Within PBEsol, Cu8 S4 Se1 Te3 in Cmm2 is found to have a density of electronic states g(E) within roughly 0.4 eV on either side of the Fermi level of 0.562 states/eV per atom. Co1 Ti1 in P4/mmm (at 9 GPa) was studied in PBEsol, where its density of electronic states g(E) within roughly 0.4 eV on either side of the Fermi level equals 1.133 states/eV per atom and its spin polarization P close to the Fermi level equals 6.76 %. Within PBE, Hf3NbO8 in Pmm2 (remark: doubtful) is found to have a density of electronic states g(E) within roughly 0.4 eV on either side of the Fermi level of 0.311 states/eV per atom. Within vdW-DF-cx, Pb2Ge2SSe7 in Cm is found to have a density of electronic states g(E) within roughly 0.4 eV on either side of the Fermi level of 0.344 states/eV per atom. Co3 Ir2 Si10 in R-3m (-2.4% biaxial strain in the (010) plane) was studied in r2SCAN, where its density of electronic states g(E) within roughly 0.4 eV on either side of the Fermi level equals 0.298 states/eV per atom, its energy difference ΔE with respect to the unstrained lattice equals 15.62 meV/atom and its mean in-plane stress σ_∥ (positive = tensile) equals -7.796 GPa. Within PBEsol, InMn2AlSn2 in P4mm (spins ferromagnetic) is found to have a density of electronic states g(E) within roughly 0.4 eV on either side of the Fermi level of 0.618 states/eV per atom, a spin polarization P close to the Fermi level of -21.04 % and a maximum local spin moment of 2.917 Bohr magnetons. Within LDA (VWN), Sn3MoS2Se6 in P3m1 is found to have a density of electronic states g(E) within roughly 0.4 eV on either side of the Fermi level of 0.428 states/eV per atom. Within LDA, Li8 O6 V1 in R-3 (remark: doubtful) is found to have a density of electronic states g(E) within roughly 0.4 eV on either side of the Fermi level of 0.245 states/eV per atom and a spin polarization P close to the Fermi level of 97.77 %. TaNbP2 in Cm was studied in PBE, where its density of electronic states g(E) within roughly 0.4 eV on either side of the Fermi level equals 0.234 states/eV per atom. In3Na5O4 in Pmm2 was studied in PBE, where its density of electronic states g(E) within roughly 0.4 eV on either side of the Fermi level equals 0.132 states/eV per atom. Within TPSS, Mo1 N4 Ti1 V2 in P3m1 (P3m1 order with 4% unlike pairs) is found to have a density of electronic states g(E) within roughly 0.4 eV on either side of the Fermi level of 0.416 states/eV per atom. Within LDA, Ga3As2Sb in P2/m is found to have a density of electronic states g(E) within roughly 0.4 eV on either side of the Fermi level of 0.508 states/eV per atom. Nb2 O8 Ti1 W1 in Pm (+1.6% biaxial strain in the (001) plane, other dimensions held) was studied in r2SCAN, where its density of electronic states g(E) within roughly 0.4 eV on either side of the Fermi level equals 0.483 states/eV per atom and its mean in-plane stress σ_∥ (positive = tensile) equals 8.108 GPa. Within LDA, Co3 Cr1 Nb2 in P6_3/mmc is found to have a density of electronic states g(E) within roughly 0.4 eV on either side of the Fermi level of 1.233 states/eV per atom. ZrSnSe4 in Imma (+1% biaxial strain in the (100) plane) was studied in PBEsol, where its density of electronic states g(E) within roughly 0.4 eV on either side of the Fermi level equals 0.302 states/eV per atom. Within PBEsol, Ge2 Pb5 Si5 in Pmm2 (on the lattice of Sn5Ge2Si5) is found to have a density of electronic states g(E) within roughly 0.4 eV on either side of the Fermi level of 0.167 states/eV per atom. Within PBEsol, Hf3 O8 V1 in Immm (remark: doubtful) is found to have a density of electronic states g(E) within roughly 0.4 eV on either side of the Fermi level of 0.284 states/eV per atom and a spin polarization P close to the Fermi level of 99.52 %. C14 ScFe2 in P6_3/mmc (+1% biaxial strain in the (0001) plane) was studied in LDA, where its density of electronic states g(E) within roughly 0.4 eV on either side of the Fermi level equals 1.132 states/eV per atom, its spin polarization P close to the Fermi level equals -4.20 % and its maximum local spin moment equals 1.282 Bohr magnetons. ordered Hf0.375Ti0.625Si in Pm (+1.5% biaxial strain in the (001) plane) was studied in PBE (remark: doubtful: the average over energy may be far from the value at the Fermi level itself, and can even change the other way), where its density of electronic states g(E) within roughly 0.4 eV on either side of the Fermi level equals 0.407 states/eV per atom. Mo1 Se8 V3 in C2/m (-0.8% biaxial strain in the (001) plane) was studied in LDA, where its density of electronic states g(E) within roughly 0.4 eV on either side of the Fermi level equals 0.726 states/eV per atom, its spin polarization P close to the Fermi level equals 3.95 % and its maximum local spin moment equals 0.873 Bohr magnetons. VAl5 in R-3c was studied in LDA, where its density of electronic states g(E) within roughly 0.4 eV on either side of the Fermi level equals 0.389 states/eV per atom. Mo2 S8 Ti1 W1 in Pm was studied in rev-vdW-DF2, where its density of electronic states g(E) within roughly 0.4 eV on either side of the Fermi level equals 0.419 states/eV per atom. Within PBE, MnTe (manganese(II) telluride) in Cmcm (+1.2% uniaxial strain along [010]) is found to have a density of electronic states g(E) within roughly 0.4 eV on either side of the Fermi level of 0.538 states/eV per atom and a maximum local spin moment of 4.152 Bohr magnetons. Experimentally, unstrained MnTe (NiAs type, P63/mmc) has an ordered moment of 5 μB (for Mn). ordered Pt2Ge0.25Si0.75 in P2/m (+1% biaxial strain in the (001) plane) was studied in PBE, where its density of electronic states g(E) within roughly 0.4 eV on either side of the Fermi level equals 0.289 states/eV per atom, its energy difference ΔE with respect to the unstrained lattice equals 3.070 meV/atom and its mean in-plane stress σ_∥ (positive = tensile) equals 2.952 GPa. Within optB88-vdW, WSTe in Pm is found to have a density of electronic states g(E) within roughly 0.4 eV on either side of the Fermi level of 0.289 states/eV per atom. Within r2SCAN, C3 Hf1 V4 in P6_3/mmc (at 5 GPa) is found to have a density of electronic states g(E) within roughly 0.4 eV on either side of the Fermi level of 0.641 states/eV per atom. Hf1 Se8 W3 in P1 was studied in GFN1-xTB (tight binding), where its density of electronic states g(E) within roughly 0.4 eV on either side of the Fermi level equals 0.412 states/eV per atom, its Voigt–Reuss–Hill shear modulus equals 24.00 GPa, its E_VRH equals 60.48 GPa, its ν_H equals 0.260, its polycrystalline longitudinal sound velocity equals 2.822 km s⁻¹ and its transverse elastic wave velocity in the polycrystal equals 1.607 km s⁻¹. Within optB88-vdW, Re1 Se1 Te1 in Pm is found to have a density of electronic states g(E) within roughly 0.4 eV on either side of the Fermi level of 0.501 states/eV per atom. Within PBEsol, Co1 Ni3 Si4 in Pmc2_1 (+2.4% biaxial strain in the (001) plane) is found to have a density of electronic states g(E) within roughly 0.4 eV on either side of the Fermi level of 0.308 states/eV per atom, an energy difference ΔE with respect to the unstrained lattice of 10.10 meV/atom and a mean in-plane stress σ_∥ (positive = tensile) of 5.716 GPa. Within PBEsol, In2Al4NSb5 in P3m1 (on the lattice of In2Ga4NSb5) is found to have a density of electronic states g(E) within roughly 0.4 eV on either side of the Fermi level of 0.165 states/eV per atom. V2Pt3SSe9 in P3m1 was studied in LDA, where its density of electronic states g(E) within roughly 0.4 eV on either side of the Fermi level equals 0.494 states/eV per atom, its spin polarization P close to the Fermi level equals 62.67 % and its maximum local spin moment equals 1.496 Bohr magnetons. Within optB88-vdW, Ir1 Ni6 Pt1 Si8 in Pm (+2.4% biaxial strain in the (001) plane, other dimensions held) is found to have a density of electronic states g(E) within roughly 0.4 eV on either side of the Fermi level of 0.288 states/eV per atom.